According to r2SCAN+rVV10, the reaction O-H* + BCl3 → O-BCl2* + HCl (first ligand exchange) on 2×1-reconstructed silicon (100) surface with each dimer capped by one OH and one H, every OH at the same end along the row (periodic cell with a 1.18 nm² cross section) (remark: its k-points omit Γ, so the gap may be too wide) has a slab LUMO energy relative to vacuum after the reaction step (any gaseous product removed) of -3.71 eV.